Calculated properties

HSE run on Ba2SrCaO8 in Immm, #71 (remark: doubtful: it includes the strain energy of another functional's geometry) finished: energy of mixing from BaSrO4 and BaCaO4 in the Cmmm structure = -4.999 meV/atom